{"formula": "Gd2IrO5", "sg": "P21", "xc": "r²SCAN", "highest magnetic moment on any atom [μ_B]": 6.86, "saturation magnetic polarisation Js [T]": 0.00, "min(E_non-FM) − EFM [meV per magnetic atom]": -9}